When a Si DB (3 N back-bonds) with As on the Si site, Si3N4 on polar Al0.25Ga0.75N, near-interface (Si3N4/Al0.25Ga0.75N interface #2 (N-polar, (000-1)), 5.1 Å on the amorphous Si3N4 side) is calculated with HSE06 (remark: one site in one model; this method missed its lab check), the isotropic 75As hyperfine parameter at the most spin-polarized atom in charge state -1 is -9.8 MHz.

We ran HSE06 on As-on-Ga substitution close to the Al2O3/In0.5Ga0.5As(110) heterointerface (In0.5Ga0.5As side of interface 2 (lower (110) face, against Al2O3), 0.9 Å deep, coordinated by 3 As + 1 O) (remark: one site in one model; this method missed its lab check) and found that its isotropic 75As hyperfine parameter at the most spin-polarized atom in charge state -1 is 50.8 MHz.